[r2SCAN+SOC] Y2SeS2 (C2/c): energy of mixing from Y2Se3 and Y2S3 in the C2/c structure = -8.682 meV/atom